[r2SCAN+U] Tl3Mn2CrF9 (space group C2/m, #12): Cr–F nearest-neighbor distance = 2.01 Å, Mn–F nearest-neighbor distance = 2.08 Å, Tl–F nearest-neighbor distance = 2.81 Å
[r²SCAN] BaCu3Zn2 (space group Cmcm, #63): Cu–Zn nearest-neighbor distance = 2.52 Å, smallest copper–copper separation d_min = 2.55 Å, Ba–Cu nearest-neighbor distance = 3.22 Å
[r²SCAN] Zr2Ru5Si3 (space group Cmc21): Ru–Si nearest-neighbor distance = 2.35 Å, Zr–Si nearest-neighbor distance = 2.72 Å, Zr–Ru nearest-neighbor distance = 2.78 Å
[r²SCAN] Ta4W (space group I4/m, #87): Ta–W nearest-neighbor distance = 2.78 Å
[r2SCAN+rVV10] Rb2HgAuI6 (space group C2/m, #12): Hg–I nearest-neighbor distance = 2.68 Å, Au–I nearest-neighbor distance = 2.76 Å, Rb–I nearest-neighbor distance = 3.70 Å
[r²SCAN] Sc2Pd6Al (space group R-3m, #166): Pd–Al nearest-neighbor distance = 2.38 Å, Sc–Pd nearest-neighbor distance = 2.87 Å
[r2SCAN+rVV10] Rb2UO2Se2 (space group C2/m, #12): U–O nearest-neighbor distance = 1.82 Å, U–Se nearest-neighbor distance = 2.85 Å, Rb–O nearest-neighbor distance = 2.88 Å
[r2SCAN+U] Ag3MnO4 (space group C2/m): Mn–O nearest-neighbor distance = 1.90 Å, Ag–O nearest-neighbor distance = 2.12 Å
[r²SCAN] TiPd8In2 (space group C2/m, #12): Ti–Pd nearest-neighbor distance = 2.68 Å, Pd–In nearest-neighbor distance = 2.70 Å, smallest palladium–palladium separation d_min = 2.71 Å
[r²SCAN] Mg2NiPd (space group Fm-3m, #225): Mg–Ni nearest-neighbor distance = 2.68 Å, Mg–Pd nearest-neighbor distance = 2.68 Å
[r2SCAN+U] Fe11TiO16 (space group Pnnm): Fe–O nearest-neighbor distance = 1.87 Å, Ti–O nearest-neighbor distance = 1.97 Å
[r²SCAN] Y2Au3In5 (space group Cmc21, #36): Au–In nearest-neighbor distance = 2.74 Å, Y–Au nearest-neighbor distance = 2.98 Å, Y–In nearest-neighbor distance = 3.24 Å
[r²SCAN] Zr3NbC2N2 (space group R-3m, #166): Nb–C nearest-neighbor distance = 2.27 Å, Zr–C nearest-neighbor distance = 2.29 Å, Zr–N nearest-neighbor distance = 2.29 Å
[r²SCAN] Hf2AlSi (space group Amm2, #38): Al–Si nearest-neighbor distance = 2.47 Å, Hf–Si nearest-neighbor distance = 2.76 Å
[r2SCAN+rVV10] Tl3Mg2Cl7 (space group Cmmm, #65): Mg–Cl nearest-neighbor distance = 2.42 Å, Tl–Cl nearest-neighbor distance = 3.32 Å
[r²SCAN] Co6Si2B (space group P-62m, #189): Co–B nearest-neighbor distance = 2.03 Å, Co–Si nearest-neighbor distance = 2.34 Å
[r²SCAN] Ca4RhPd (space group C2/c): Ca–Rh nearest-neighbor distance = 2.87 Å, Ca–Pd nearest-neighbor distance = 2.95 Å
[r²SCAN] Mg3HfPd4 (space group P4/mmm, #123): Mg–Pd nearest-neighbor distance = 2.74 Å, Hf–Pd nearest-neighbor distance = 2.80 Å
[r²SCAN] LaIrB (space group Cmce): Ir–B nearest-neighbor distance = 2.04 Å, La–B nearest-neighbor distance = 3.12 Å
[r2SCAN+U] Li2GeMo3O8 (space group P63mc, #186): Li–O nearest-neighbor distance = 1.82 Å, Ge–O nearest-neighbor distance = 1.89 Å, Mo–O nearest-neighbor distance = 2.00 Å
[r²SCAN] Ca2ScSe3 (space group Fddd, #70): Sc–Se nearest-neighbor distance = 2.78 Å, Ca–Se nearest-neighbor distance = 2.88 Å
[r²SCAN] ScTi2Al3 (space group Imma, #74): Ti–Al nearest-neighbor distance = 2.83 Å, smallest titanium–titanium separation d_min = 2.84 Å, smallest aluminum–aluminum separation d_min = 2.86 Å, Sc–Ti nearest-neighbor distance = 2.86 Å
[r2SCAN+rVV10] CrMo2Te6 (space group C2/m): Mo–Te nearest-neighbor distance = 2.69 Å, Cr–Te nearest-neighbor distance = 2.70 Å
[r²SCAN] Cu3Zn4 (space group P63/m, #176): Cu–Zn nearest-neighbor distance = 2.57 Å, smallest zinc–zinc separation d_min = 2.60 Å
[r²SCAN] LaY3B24 (space group Cmmm, #65): smallest boron–boron separation d_min = 1.62 Å, Y–B nearest-neighbor distance = 2.96 Å, La–B nearest-neighbor distance = 3.01 Å
[r2SCAN+rVV10] Pu2BrCl8 (space group P-1): Pu–Cl nearest-neighbor distance = 2.50 Å, Br–Cl nearest-neighbor distance = 2.88 Å
[r2SCAN+rVV10] C10H12Br8MnN6 (space group P-1): N–H nearest-neighbor distance = 1.01 Å, C–H nearest-neighbor distance = 1.08 Å, C–N nearest-neighbor distance = 1.33 Å, smallest carbon–carbon separation d_min = 1.38 Å, C–Br nearest-neighbor distance = 1.89 Å, H–Br nearest-neighbor distance = 2.42 Å
[r²SCAN] NiGa3 (space group Pnma): Ni–Ga nearest-neighbor distance = 2.43 Å
[r²SCAN] Ra2BiScO6 (space group Fm-3m, #225): Bi–O nearest-neighbor distance = 2.12 Å, Sc–O nearest-neighbor distance = 2.12 Å, Ra–O nearest-neighbor distance = 3.00 Å
[r²SCAN] La2Au4Zn5 (space group Fmmm, #69): Au–Zn nearest-neighbor distance = 2.60 Å, La–Au nearest-neighbor distance = 3.15 Å
[r²SCAN] Rh5CuIn6 (space group P2/m, #10): Rh–In nearest-neighbor distance = 2.75 Å, Cu–In nearest-neighbor distance = 2.78 Å
[r2SCAN+U] PuTiF6 (space group P-1, #2): Ti–F nearest-neighbor distance = 1.94 Å, Pu–F nearest-neighbor distance = 2.28 Å